First-principles data

1. surface reaction cyclo[CH(SiCl)CHCHCHCH]* → (Cp)* + SiCl* over Sc/Si-terminated ScSi(010), axis setting c < a < b: optB88-vdW//rev-vdW-DF2 (remark: the same calculation in rev-vdW-DF2 missed its lab check; the path may rise further; only an estimate, as no saddle converged) barrier height from the adsorbed reactant to the transition state 0.15 eV
2. reaction Pt(CH2CHCH2)2* → Pt(CH2CHCH2)* + CH2CHCH2* on Si-terminated PtSi(011) (axes b < a < c) precovered with 2.5 H per nm², periodic surface cell of 1.58 square nanometres: rev-vdW-DF2 (remark: this method missed its lab check on clean surfaces' barriers; the saddle is mainly another motion than the bond's breaking) barrier height from the adsorbed reactant to the transition state 0.43 eV, energy of the activated complex relative to the reactant in the gas phase -3.34 eV, transition-state destabilization relative to the clean surface, both energies referenced to the gas (positive = less stable) -0.02 eV
3. CH3NH(ads) → CH3(ads) + NH(ads) on Pt(111): r2SCAN+rVV10//rev-vdW-DF2 (remark: the same calculation in rev-vdW-DF2 missed its lab check) barrier height from the adsorbed reactant to the transition state 1.78 eV
4. the reaction CoCp(CO)2* → Co(cyclo[CCHCHCHCH])(CO)2* + H* on Co/Si-terminated CoSi(100) precovered with 5.1 I per nm², 1.56 nm² cell: rev-vdW-DF2 (remark: this method missed its lab check on clean surfaces' barriers; the barrier may be too high, as the path starts above the reactants' lowest state) barrier height from the adsorbed reactant to the transition state 0.70 eV, energy of the activated complex relative to the reactant in the gas phase 0.13 eV, transition-state destabilization relative to the clean surface, both energies referenced to the gas (positive = less stable) 2.23 eV
5. the reaction CO* → C* + O* on Rh(211) precovered with 5.6 C per nm², 1.07 nm² cell: r2SCAN+rVV10//rev-vdW-DF2 (remark: the same calculation in rev-vdW-DF2 missed its lab check on clean surfaces' barriers; the surface itself rearranges; the layer has a lower arrangement that the search missed; the layer rearranges into a lower form than its reference; the slab's lower magnetic state isn't used) barrier height from the adsorbed reactant to the transition state 2.74 eV, reverse reaction barrier with respect to separately adsorbed products 1.62 eV
6. reaction Ru(C6H6)(tmm)* → Ru(C6H6)* + tmm* on Ru(0001) precovered with 10.1 O per nm², 1.59 nm² cell, tmm: trimethylenemethane: r2SCAN+rVV10//rev-vdW-DF2 (remark: the same calculation in rev-vdW-DF2 missed its lab check on clean surfaces' barriers; the path may rise further; only an estimate, as no saddle converged) barrier height from the adsorbed reactant to the transition state 0.69 eV, energy of the activated complex relative to the reactant in the gas phase -0.69 eV
7. CH3C(CH)OH(ads) → CH3C(CH)O(ads) + H(ads) on Al/Cu-terminated η2-CuAl(001) in the b < c < a axis setting: optB88-vdW//rev-vdW-DF2 (remark: the same calculation in rev-vdW-DF2 missed its lab check) barrier height from the adsorbed reactant to the transition state 0.38 eV
8. N2H4* decomposition to NH2NH* + H* over Ir(111) in the presence of coadsorbed ethylcyclopentadienyl (EtCp) at 1.9 nm⁻², periodic surface cell of 1.61 square nanometres: r2SCAN+rVV10//rev-vdW-DF2 (remark: the same calculation in rev-vdW-DF2 missed its lab check on clean surfaces' barriers) barrier height from the adsorbed reactant to the transition state 0.75 eV, reverse reaction barrier with respect to separately adsorbed products 0.90 eV
9. the reaction BH3* → BH2* + H* on Mo(110) precovered with 2.3 (Cp) per nm², 1.75 nm² cell: RPBE//rev-vdW-DF2 (remark: the barrier may be too high, as the path starts above the reactants' lowest state) barrier height from the adsorbed reactant to the transition state 0.51 eV, reverse reaction barrier with respect to separately adsorbed products 0.55 eV
10. reaction SiH3N(CH3)2* → N(CH3)2* + SiH3* on Si-terminated CoSi2(111) precovered with 6.3 CH2CHCH2 per nm², periodic surface cell of 1.12 square nanometres: rev-vdW-DF2 (remark: this method missed its lab check on clean surfaces' barriers; the surface itself rearranges; the barrier may be too high, as the path starts above the reactants' lowest state; the layer rearranges into a higher form than its reference, and a lower one may exist; the search may have missed a lower arrangement of the layer; the barrier may be too low, as DFT didn't follow the whole path; a lower path may have been missed) barrier height from the adsorbed reactant to the transition state 7.03 eV
11. *SiBr2N(CH3)2 → *N(CH3)2 + *SiBr2 on the Si-terminated (110) facet of Mo5Si3: rev-vdW-DF2 (remark: this method missed its lab check) barrier height from the adsorbed reactant to the transition state 0.56 eV
12. elementary step Ni(CH2CHCH2)2* → Ni(CH2CHCH2)* + CH2CHCH2* on the Al/Ni termination of NiAl(110) in the presence of 22.4 preadsorbed Ni atoms/nm², periodic surface cell of 0.94 square nanometres: optB88-vdW//rev-vdW-DF2 (remark: the same calculation in rev-vdW-DF2 missed its lab check on clean surfaces' barriers; the surface itself rearranges; the layer rearranges into a higher form than its reference, and a lower one may exist; an adsorbed state may be short-lived; the barrier may be too high, as the path starts above the reactants' lowest state; the saddle has no imaginary mode on a rigid slab; the saddle is mainly another motion than the bond's breaking) barrier height from the adsorbed reactant to the transition state 0.40 eV
13. elementary step SiHCl3* → SiHCl2* + Cl* on the Si termination of Mo3Si(110) at 7.4 nm⁻² Br precoverage, periodic surface cell of 1.35 square nanometres: RPBE//rev-vdW-DF2 (remark: the barrier may be too high, as the path starts above the reactants' lowest state; the layer rearranges into a higher form than its reference, and a lower one may exist; a lower path may have been missed; the reactant is unbound in this method, so this means little) barrier height from the adsorbed reactant to the transition state 3.43 eV
14. reaction HfCp2(NH)Cl* → HfCp2NCl* + H* on Hf/N-terminated HfN(100): RPBE//rev-vdW-DF2 (remark: the barrier may be too low, as DFT didn't follow the whole path; the barrier may be far too high, as the path may not begin at the reactant's lowest pose) barrier height from the adsorbed reactant to the transition state 1.10 eV
15. reaction Mo(CH3C(CH2)(CH3)N)((CH3)3CN)* → Mo((CH3)3CN)* + CH3C(CH2)(CH3)N* on Mo/Si-terminated tetragonal MoSi2(110): rev-vdW-DF2 (remark: this method missed its lab check) barrier height from the adsorbed reactant to the transition state 1.45 eV
16. ligand dissociation step Al(L)Cl* → AlCl* + L* (L = N,N'-dimethylacetamidinate) on the Al/Ru-terminated RuAl(110) slab, Me-amd: N,N'-dimethylacetamidinate: optB88-vdW//rev-vdW-DF2 (remark: the same calculation in rev-vdW-DF2 missed its lab check) barrier height from the adsorbed reactant to the transition state 0.20 eV
17. fragmentation of surface-bound Ni(CH2CHCH2)2 into Ni(CH2CHCH2) and CH2CHCH2 adsorbates on Si-terminated NiSi2(111) after preadsorption of 5.2 × 10¹⁴ I atoms/cm², periodic surface cell of 1.15 square nanometres: r2SCAN+rVV10//rev-vdW-DF2 (remark: the same calculation in rev-vdW-DF2 missed its lab check on clean surfaces' barriers) barrier height from the adsorbed reactant to the transition state 0.27 eV, energy of the activated complex relative to the reactant in the gas phase -1.80 eV, transition-state destabilization relative to the clean surface, both energies referenced to the gas (positive = less stable) 1.23 eV
18. dissociation of adsorbed SiBr2Cl2 into adsorbed SiBrCl2 and adsorbed Br on the Si-terminated (021) surface of ZrSi2 (c < a < b setting): optB88-vdW//rev-vdW-DF2 (remark: the same calculation in rev-vdW-DF2 missed its lab check; DFT didn't follow the whole path) barrier height from the adsorbed reactant to the transition state 0.22 eV, energy of the activated complex relative to the reactant in the gas phase -0.34 eV
19. Si2Cl6* → SiCl2SiCl3* + Cl* on Ni/Si-terminated NiSi(111) with 1.3 iPr-amd per nm², 1.54 nm² cell, iPr-amd: N,N'-diisopropylacetamidinate: rev-vdW-DF2 (remark: this method missed its lab check on clean surfaces' barriers) barrier height from the adsorbed reactant to the transition state 0.51 eV, energy of the activated complex relative to the reactant in the gas phase -0.11 eV
20. dissociation of adsorbed Al(C2H5)3 into adsorbed Al(C2H5)2 and C2H5 on mixed Al/Rh-terminated RhAl(110) precovered with 15.8 aluminum atoms per nm², periodic surface cell of 1.01 square nanometres: optB88-vdW//rev-vdW-DF2 (remark: the same calculation in rev-vdW-DF2 missed its lab check on clean surfaces' barriers; the surface itself rearranges; the top lies below the separated reactants or products) barrier height from the adsorbed reactant to the transition state -0.01 eV, energy of the activated complex relative to the reactant in the gas phase -1.48 eV, transition-state destabilization relative to the clean surface, both energies referenced to the gas (positive = less stable) -0.06 eV
21. reaction SiH2Cl2* → SiH2Cl* + Cl* on Si-terminated MnP-type RhSi(011) (axes b < a < c) precovered with 8.8 Cl per nm², periodic surface cell of 1.58 square nanometres: r2SCAN+rVV10//rev-vdW-DF2 (remark: the same calculation in rev-vdW-DF2 missed its lab check on clean surfaces' barriers) barrier height from the adsorbed reactant to the transition state 1.86 eV, energy of the activated complex relative to the reactant in the gas phase 1.51 eV
22. the reaction Zr(CH3C(CH2)CH3)CpCl2* → ZrCpCl2* + CH3C(CH2)CH3* on Al-terminated D023-ZrAl3(110): r2SCAN+rVV10//rev-vdW-DF2 (remark: the same calculation in rev-vdW-DF2 missed its lab check; a bond is so stretched that an adsorbate may be little more than its pieces) barrier height from the adsorbed reactant to the transition state 0.37 eV
23. the reaction AlHI2* → AlHI* + I* on Al-terminated Ni2Al3(10-11): optB88-vdW//rev-vdW-DF2 (remark: the same calculation in rev-vdW-DF2 missed its lab check) barrier height from the adsorbed reactant to the transition state 0.32 eV, energy of the activated complex relative to the reactant in the gas phase -2.46 eV
24. Si2Cl6* dissociation to SiCl2SiCl3* and Cl* on CH3CH(CH3)O-precovered (3.7 nm⁻²), Si-terminated C54-TiSi2(111), periodic surface cell of 1.36 square nanometres: r2SCAN+rVV10//rev-vdW-DF2 (remark: the same calculation in rev-vdW-DF2 missed its lab check on clean surfaces' barriers; the surface itself rearranges; the barrier may be too low, as DFT didn't follow the whole path) barrier height from the adsorbed reactant to the transition state 1.10 eV, energy of the activated complex relative to the reactant in the gas phase 0.54 eV